Computed values

Within MACE-MPA-0+D3(BJ) (machine-learned potential), Ga3BP4 (R3m) is found to have a G$_{VRH}$ of 42.50 GPa, a Young's modulus (Voigt–Reuss–Hill average) of 111.0 GPa, an elastic constant C$_{11}$ of 152.1 GPa, an elastic constant C$_{12}$ of 69.08 GPa, an elastic constant C$_{13}$ of 56.48 GPa and an elastic constant C$_{33}$ of 190.2 GPa. AlGaAs$_2$ (Cm) (Cm-ordered) was studied in DFT (PBE), where its ΔE$_f$ equals -0.41 eV per atom.